Calculated properties

third transition state in the aqueous cleavage of the Si-C bond of SiF3-CH(SiH3)2 (a cluster model of SiC or SiCO) by OH⁻, 3 further explicit waters, etchant at 1 mol/L, associative path; at this point: 4 H transfers | ωB97M-V/SMD//B3LYP-D4 | IAO-derived charge of the silicon center 2.11 e | net atomic charge of the leaving C from IAO population analysis -1.31 e
oxygen vacancy point defect in non-crystalline InGaZnO₄, realization no. 4 of the 168-atom cell | HSE06 (relaxed in HSE06) (remark: a learned potential made the glass; not checked against measurements) | long-range migration enthalpy E_m from the ground-state site, q = +2 1.52 eV
fault into which the 1/2[1 -1 1] APB on (2 3 1) relaxes in CsCl-type RuAl (final fault vector about [0.61 -0.59 0.55]) | r2SCAN + Landauer transport (remark: this method missed its lab check on pure metals' clean boundaries; it slid to another displacement vector as it relaxed) | resistance-area product 1.45 fΩ m² | average probability of electron reflection 66.5 % | Landauer–Büttiker conductance per unit area 0.4587 ×10¹⁵ S/m²
layered hexagonal (held flat) Al0.67Sc0.33N with Y on 2.08% of the cation sites, stress-free, one quasi-random Al31Sc16YN48 cell | PBEsol (remark: not checked against measurements) | total energy relative to the wurtzite structure 43.6 meV per formula unit
baddeleyite-type hafnium(IV) oxide, Hf self-interstitial, total magnetic moment 1 μB for q = +3 and 0 μB for q = +2 | HSE06 (remark: such values missed their lab check) | Franck–Condon shift d_FC in charge state +3, from the geometry of charge state +2 0.84 eV | Huang–Rhys factor in charge state +3, starting from the geometry of charge state +2 26 | effective phonon energy at charge +3, +3/+2 configuration coordinate 24 meV | Franck–Condon shift d_FC in charge state +2, from the geometry of charge state +3 0.75 eV | Huang–Rhys factor in charge state +2, starting from the geometry of charge state +3 24 | effective phonon energy at charge +2, +3/+2 configuration coordinate 23 meV
rs-MgO (16-f.u. supercell, 1 Mg replaced with Be), (001)-oriented film under +2% biaxial strain, monoclinic Cm phase, pseudocubic axes with a ≤ b | PBEsol (remark: not checked against measurements; includes local shifts around the defects) | mean Mg polar displacement ⟨u_a⟩ 0.023 Å | mean polar off-centring of magnesium along the b axis 0.023 Å | mean polar displacement Δ_Mg along c 0.015 Å | polarization P from ionic displacements and formal charges 12.3 μC cm⁻²
MoO₂(CH₃)Cl(ads) → MoO₂Cl(ads) + CH₃(ads) on Mo(321) | optB88-vdW//rev-vdW-DF2 (remark: this method puts whole depositions too far uphill) | ΔE of reaction with adsorbates at infinite separation -0.68 eV
aqueous cleavage of the Si-O bond of Si(OSiH3)2(OH)-OSiH3 (a cluster model of SiO2) by water (helped by acetic acid), 3 additional explicit water molecules, 1 M etchant, associative mechanism | PBE0-D3(BJ)/SMD//B3LYP-D4 (remark: this method missed its lab check) | Gibbs free energy barrier at 25 °C (largest rise from the reactants or any preceding minimum) 80.3 kJ mol⁻¹ | base-10 logarithm of the per-bond Eyring rate in s⁻¹ at 25 °C and an etchant concentration of 1 mol L⁻¹ -1.3
amorphous phase of In-Ga-Zn-O with 2:3:1 cation stoichiometry, O atom (neighbours Ga at 1.87 Å (which has 4 O), In at 2.09 Å (4 O), In at 2.14 Å (5 O); 2.57 Å from the defect) at an O vacancy holding one H (charge 0; as H on metal; the missing O was bonded to 2 In, 1 Ga and 1 Zn; nearest metals In at 1.9 Å, In at 2.0 Å, In at 2.6 Å, In at 2.8 Å and Ga at 3.4 Å) | LAK on r2SCAN geometries (remark: a learned potential made the glass; this form is never the stable one in HSE06) | s-like net spin within the atom's PAW radius 0.007 electrons | atomic p spin population (PAW sphere) 0.074 electrons
gaseous RhOF2⁺, singlet, cation of: difluorooxorhodium | ωB97M-V//ωB97X-D3(BJ) (remark: a ground state's spin is unsure) | electronic energy of the triplet state with respect to the singlet state 0.10 eV | singlet–quintet electronic energy gap (E_quintet − E_singlet) 0.58 eV
bare W(110) versus amorphous Si3N4 with 4.3 NH2 and 4.3 NH per nm², initial uptake of tetrakis(tert-butoxo)hafnium after the inhibitor 3-hexyne (100 Pa; a full layer wherever it stays), precursor at 10 Pa | transition-state theory on rev-vdW-DF2//r2SCAN+rVV10 (no better than guessing on published processes) (remark: this method missed its lab check on sticking probabilities; first steps on ideal surfaces, not a film's selectivity; one patch of a glass that a learned potential made; the slab has a lower form; this approach missed its lab check on selectivity; uptake on W(110) is rough) | decadic logarithm of the uptake rate ratio r(W(110))/r(Si₃N₄) at 150 °C -32.1 | decadic logarithm of the uptake rate ratio r(W(110))/r(Si₃N₄) at 250 °C -26.1 | decadic logarithm of the uptake rate ratio r(W(110))/r(Si₃N₄) at 350 °C -21.9
dissociative attachment of a free electron to AsHF₂ (gas phase, products AsHF⁻ and F) | r2SCAN-D4//ωB97X-D3(BJ) (remark: not checked against measurements) | thermochemical threshold at 0 K 3.46 eV